With r2SCAN, we obtain for La5Ge3C [P63/mcm] a DOS at EF of 0.96 per eV per atom.
With r2SCAN, we obtain for Ti₂TaB₄ [Immm, orthorhombic] a DOS at EF of 0.28 per eV per atom.
Calculations on Pu₂N₂Te [I4/mmm, tetragonal] with r2SCAN yield a DOS at EF of 0.36 per eV per atom.
Calculations on LaYSc [P4/nmm, tetragonal] with r2SCAN yield a DOS at EF of 1.35 per eV per atom.
With r2SCAN, we obtain for HfPt₄Zn₂In [P4/mmm, tetragonal] a DOS at EF of 0.26 per eV per atom.
With r2SCAN, we obtain for La₂Au₄ZnSn [P3̄m1, trigonal] a DOS at EF of 0.72 per eV per atom.
With r2SCAN, we obtain for MnCo₄Ge₆ [I4̄2m, tetragonal] a DOS at EF of 0.28 per eV per atom.
Calculations on NH₄AgBr₃ [P4̄m2, tetragonal] with r2SCAN yield a DOS at EF of 0.15 per eV per atom.
Calculations on Sr₃SnBi₃ [Pnma, orthorhombic] with r2SCAN+rVV10 yield a DOS at EF of 0.11 per eV per atom.
With r2SCAN, we obtain for Rh₄Zn₅Ge [C2/m, monoclinic] a DOS at EF of 0.27 per eV per atom.
With r2SCAN, we obtain for LaNbRu₂ [P4/mmm, tetragonal] a DOS at EF of 0.83 per eV per atom.
Calculations on Ti4MnRh5 [P4/mmm] with r2SCAN yield a DOS at EF of 0.86 per eV per atom.
Calculations on Zr₃Fe₅P₄ [Pm, monoclinic] with r2SCAN yield a DOS at EF of 0.43 per eV per atom.
Calculations on PdGaSi [F4̄3m, cubic] with r2SCAN yield a DOS at EF of 0.28 per eV per atom.
Calculations on TiMoB₂ [Pmc2₁, orthorhombic] with r2SCAN yield a DOS at EF of 0.16 per eV per atom.
With r2SCAN, we obtain for La₂CoIr₃As₄ [P4̄m2, tetragonal] a DOS at EF of 0.44 per eV per atom.
With r2SCAN, we obtain for CaAg₃Al [P6₃/mmc, hexagonal] a DOS at EF of 0.41 per eV per atom.
Calculations on Y₂FeIn₃ [P6₃/mmc, hexagonal] with r2SCAN yield a DOS at EF of 0.56 per eV per atom.
Calculations on V₄WMn [P2/m, monoclinic] with r2SCAN yield a DOS at EF of 0.83 per eV per atom.
With r2SCAN, we obtain for CoPt12Sn3 [P4/mmm] a DOS at EF of 0.48 per eV per atom.
Calculations on BaSr₆Mg₆ [Immm, orthorhombic] with r2SCAN yield a DOS at EF of 1.03 per eV per atom.
Calculations on ScGeTe [P4/nmm] with r2SCAN yield a DOS at EF of 0.48 per eV per atom.
With r2SCAN, we obtain for TiRh₂Pd [P4/mmm, tetragonal] a DOS at EF of 0.73 per eV per atom.
Calculations on Li₂Hg₂In [P4/mbm, tetragonal] with r2SCAN yield a DOS at EF of 0.32 per eV per atom.
Calculations on Sr8AsN4 [C2/m] with r2SCAN+rVV10 yield a DOS at EF of 0.13 per eV per atom.
Calculations on TaCo₂Cu [P4/mmm, tetragonal] with r2SCAN yield a DOS at EF of 0.12 per eV per atom.
With r2SCAN, we obtain for Ca₃Zn₂In₂ [Cmmm, orthorhombic] a DOS at EF of 0.47 per eV per atom.
With r2SCAN+rVV10, we obtain for Sr₂IrAl [R3m, rhombohedral] a DOS at EF of 0.62 per eV per atom.
With r2SCAN, we obtain for Sc₄HfRu₅ [P4/mmm, tetragonal] a DOS at EF of 0.59 per eV per atom.
With r2SCAN, we obtain for ScCrPt₆ [P4/mmm, tetragonal] a DOS at EF of 1.06 per eV per atom.
With r2SCAN, we obtain for ScCu3Zn2 [P63/mmc] a DOS at EF of 0.50 per eV per atom.
Calculations on Sr3Ag2Au9 [Immm] with r2SCAN yield a DOS at EF of 0.25 per eV per atom.